Simulation summary

Task: estimate the SevenNet-l3i5 (machine-learned potential) result for triclinic Ga₄PAsSb₂ [No. 1] (P1 order with 58% unlike pairs).
Answer: cell volume per atom 25.6 Å^3/atom